At the DFT-r2SCAN level, Y2MgGa (P4/mmm) shows a real part of the dielectric function at 633 nm of -3.7 and an imaginary dielectric function ε_2(633 nm) of 19.
At the r2SCAN+rVV10 level, CdTl2SnPo4 (I-42m) shows a formation enthalpy of -0.25 eV/atom.
According to r2SCAN+U, Y5Mo2O12 (P21/m) has a net spin moment of 0.00 μB/atom.
At the r2SCAN+rVV10 level, Y2HfS5 (Cmcm) shows a NN Hf–S separation of 2.45 angstrom and a NN Y–S separation of 2.65 angstrom.
According to DFT-r2SCAN, ErMg2 (P63/mmc) has a reflectance trough wavelength of 550 nm and a minimum reflectance of the dip of 46 %.
At the DFT-r2SCAN level, CaMg2Pt2 (P4/mbm) (remark: metallic, and in good metals electrons carry most of the heat) shows a bulk modulus divided by modulus of rigidity of 2.57, a speed of longitudinal sound waves of 4.10 km s⁻¹, a S-wave velocity V_S of 2.08 km s⁻¹, an average elastic wave velocity v_m of 2.33 km s⁻¹, a Debye temp. of 264 K and a κ_L,min of 0.67 W m⁻¹ K⁻¹.
At the DFT-r2SCAN level, La5Pb3As (P63/mcm) shows a Fermi-level DOS including spin-orbit effects of 0.18 per eV per atom.
According to DFT-r2SCAN, the 119Sn Mössbauer effect in Li4Sn3V5O16 (P1) has a mean IS (vs. CaSnO3 or SnO2) of 0.31 mm/s.
According to DFT-r2SCAN, Ce3InS6 (P21212) has a per-atom electron population of the occupied S(3p) states of 4.6 and a S 3p-band center vs. VBM (occupied states) of -3.17 eV.
According to DFT-r2SCAN, Ba3YTi2O9 (P-3m1) has a NN Ti–O separation of 1.89 angstrom, a NN Y–O separation of 2.22 angstrom and a NN Ba–O separation of 2.85 angstrom.
According to DFT-r2SCAN, Sr4AgSn3 (Pmm2) has a per-atom electron population of the occupied Ag(4d) states of 9.9, a centre of gravity of the occupied Ag 4d states with respect to the Fermi energy of -4.80 eV, a per-atom electron population of the occupied Sn(5s) states of 1.7, a centre of gravity of the occupied Sn 5s states with respect to the Fermi energy of -7.16 eV, a per-atom electron population of the occupied Sn(5p) states of 3.7 and a centre of gravity of the occupied Sn 5p states with respect to the Fermi energy of -1.79 eV.
According to r2SCAN+rVV10, GaTeI (P21/c) has a formation enthalpy of -0.49 eV/atom.
According to DFT-r2SCAN, La2Au3Ga (Pmm2) has a bare plasma frequency ω_pl of 3.64 eV, a r.m.s. Fermi speed of 4.61 ×10⁵ m/s, a ρλ of 18.9 ×10⁻¹⁶ Ω m², a minimum unscreened plasma frequency of 3.08 eV, a maximum plasma energy ħω_p of 3.95 eV and a resistivity scaling figure of merit ρλ for the best axis of 16.6 ×10⁻¹⁶ Ω m².
At the DFT-r2SCAN level, Hf2Ni3Sn2 (R3m) shows a bulk modulus B of 150 GPa.
At the r2SCAN+U level, Ca4Mg3FeSi8O24 (P1) shows an opposite-spin valence band edge below the VBM of 1.33 eV and a CBM offset between the two spin channels of 0.00 eV.
According to DFT-r2SCAN, CdV2O6 (C2/m) has a per-atom electron population of the occupied Cd(4d) states of 9.9, a Cd 4d-band center vs. VBM (occupied states) of -5.85 eV, a per-atom electron population of the occupied V(3d) states of 2.9, a V 3d-band center vs. VBM (occupied states) of -2.99 eV, a per-atom electron population of the occupied O(2p) states of 4.8 and an O 2p-band center vs. VBM (occupied states) of -2.09 eV.